Computed values

## the reaction Ni(cyclo[C(CHCH3)CHCHCHCH])(EtCp)* → Ni(EtCp)* + cyclo[C(CHCH3)CHCHCHCH]* on Ni/Si-terminated NiSi(010) (axes b < a < c)
r²SCAN+rVV10//rev-vdW-DF2 results
remark: the same calculation in rev-vdW-DF2 missed its lab check; an adsorbate's ring lies on the surface, and has nearly left its metal; the surface itself rearranges
activation barrier from the adsorbed reactant: 0.58 eV

## reaction Ir(MeCp)(cod)* → Ir(cod)* + (MeCp)* on Ir(211) precovered with 7.7 NH per nm², 1.82 nm² cell, cod: 1,5-cyclooctadiene
RPBE//rev-vdW-DF2 results
remark: the reactant is unbound in this method, so this means little
activation barrier from the adsorbed reactant: 3.60 eV

## reaction Ti(N(CH3)2)3(Cp)* → Ti(N(CH3)2)3* + (Cp)* on Si-terminated C54-TiSi2(111) precovered with 8.8 Si per nm², in-plane cell area 1.82 nm²
optB88-vdW//rev-vdW-DF2 results
remark: the same calculation in rev-vdW-DF2 missed its lab check on clean surfaces' barriers; the search may have missed a lower arrangement of the layer
activation barrier from the adsorbed reactant: 1.26 eV
energy of the transition state relative to the gas-phase reactant: -0.33 eV
energy of the transition state less that on the clean surface, both relative to the gas: -0.12 eV

## reaction Hf(NH2)Cp2Cl2* → HfCp2(NH)Cl2* + H* on Hf/N-terminated HfN(100)
optB88-vdW//rev-vdW-DF2 results
remark: the same calculation in rev-vdW-DF2 missed its lab check; an adsorbate's ring lies on the surface, and has nearly left its metal
activation barrier from the adsorbed reactant: 0.95 eV

## the reaction RuOF4* → RuF4* + O* on Ru(0001) precovered with 23.6 B per nm², 1.02 nm² cell
rev-vdW-DF2 results
remark: this method missed its lab check on clean surfaces' barriers; it may split as it lands; the layer has a lower arrangement that the search missed; the surface itself rearranges; the layer rearranges into a higher form than its reference, and a lower one may exist; the search may have missed a lower arrangement of the layer; further bonds break past the saddle
activation barrier from the adsorbed reactant: 0.25 eV

## decomposition of adsorbed CHNH₂ to adsorbed NH₂ and adsorbed CH on Al/Ru-terminated RuAl(110)
RPBE//rev-vdW-DF2 results
activation barrier from the adsorbed reactant: 0.44 eV

## reaction Co(CO)₃(NO)* → Co(CO)₂(NO)* + CO* on Si-terminated CoSi₂(111) precovered with 2.7 N(CH₃)₂ per nm², in-plane cell area 1.12 nm²
RPBE//rev-vdW-DF2 results
remark: DFT didn't follow the whole path; the reactant is unbound in this method, so this means little
activation barrier from the adsorbed reactant: 1.45 eV

## the reaction Mo(CH2CHCH2)Cp(CO)2* → MoCp(CO)2* + CH2CHCH2* on Mo(110) precovered with 9.1 CO per nm², 1.75 nm² cell
r²SCAN+rVV10//rev-vdW-DF2 results
remark: the same calculation in rev-vdW-DF2 missed its lab check on clean surfaces' barriers; the barrier may be far too high, as the path may not begin at the reactant's lowest pose
activation barrier from the adsorbed reactant: 1.09 eV

## formation of Ni(CH₂CHCH₂)(CH₂CHCH)* and H* from Ni(CH₂CHCH₂)₂* on the Al/Ni-terminated NiAl(110) slab with C₂H₅ preadsorbed at a surface density of 5.3 nm⁻², in-plane cell area 0.94 nm²
rev-vdW-DF2 results
remark: this method missed its lab check on clean surfaces' barriers; the layer has a lower arrangement that the search missed; the layer rearranges into a higher form than its reference, and a lower one may exist
activation barrier from the adsorbed reactant: 1.67 eV
energy of the transition state relative to the gas-phase reactant: 1.20 eV

## bond scission of adsorbed CCHCH₂CHCCHCO that gives CCHCH₂CHCCHC* and O* on platinum (111)
optB88-vdW//rev-vdW-DF2 results
remark: the same calculation in rev-vdW-DF2 missed its lab check
activation barrier from the adsorbed reactant: 2.79 eV

## reaction RhO(EtCp)* → RhO* + (EtCp)* on Rh(100)
r²SCAN+rVV10//rev-vdW-DF2 results
remark: the same calculation in rev-vdW-DF2 missed its lab check; a bond is so stretched that an adsorbate may be little more than its pieces; further bonds break past the saddle
activation barrier from the adsorbed reactant: 0.51 eV

## Al(CH₃)₃* → Al(CH₃)₂* + CH₃* on CH₃-precovered (6.6 nm⁻²) Al/Co-terminated CoAl(110), in-plane cell area 0.91 nm²
optB88-vdW//rev-vdW-DF2 results
remark: the same calculation in rev-vdW-DF2 missed its lab check on clean surfaces' barriers; the layer rearranges into a higher form than its reference, and a lower one may exist; only an estimate, as no saddle converged; DFT didn't follow the whole path
activation barrier from the adsorbed reactant: 1.94 eV
energy of the transition state relative to the gas-phase reactant: 1.27 eV

## CH₃CHCHC_ads → CH₂CHCHC_ads + H_ads on aluminum-terminated Ni₂Al₃(101̄1)
rev-vdW-DF2 results
remark: this method missed its lab check
activation barrier from the adsorbed reactant: 1.04 eV

## the reaction Si2Cl6* → 2 SiCl3* on Ni-terminated δ-Ni2Si(100) (axes b < a < c) precovered with 1.9 PF3 per nm², 1.05 nm² cell
r²SCAN+rVV10//rev-vdW-DF2 results
remark: the same calculation in rev-vdW-DF2 missed its lab check on clean surfaces' barriers; close to its periodic image, so may depend on the cell's size; only an estimate, as no saddle converged
activation barrier from the adsorbed reactant: 0.65 eV
reverse activation barrier from the separately adsorbed products: 2.91 eV

## reaction AlH(hfac)* → Al(hfac)* + H* on Al/Cu-terminated η2-CuAl(001) (axes b < c < a), hfac: hexafluoroacetylacetonate
RPBE//rev-vdW-DF2 results
activation barrier from the adsorbed reactant: 1.15 eV

## reaction Si2Cl6* → 2 SiCl3* on Si-terminated tetragonal MoSi2(112) precovered with 3.2 PF3 per nm², in-plane cell area 1.24 nm²
rev-vdW-DF2 results
remark: this method missed its lab check on clean surfaces' barriers; an adsorbed state may be short-lived; a lower path may have been missed; only an estimate, as no saddle converged
activation barrier from the adsorbed reactant: 0.51 eV

## reaction ZrCp2* → Zr(Cp)* + (Cp)* on Al-terminated D023-ZrAl3(110)
optB88-vdW//rev-vdW-DF2 results
remark: the same calculation in rev-vdW-DF2 missed its lab check; the saddle is mainly another motion than the bond's breaking
activation barrier from the adsorbed reactant: 0.26 eV

## elementary step AlH(CH₃)Cl* → AlH(CH₃)* + Cl* on the Al/Cu-terminated θ-CuAl₂(101) surface
rev-vdW-DF2 results
remark: this method missed its lab check
activation barrier from the adsorbed reactant: 0.15 eV
energy of the transition state relative to the gas-phase reactant: -1.31 eV